Computed values

[DFT (r2SCAN)] molybdenum (Mo) in No. 229, C–vacancy complex, C next to 5 Mo: d_min(C-Mo) = 2.12 angstrom, off-centre distance of carbon from the closest ideal molybdenum site (vacated) = 1.30 angstrom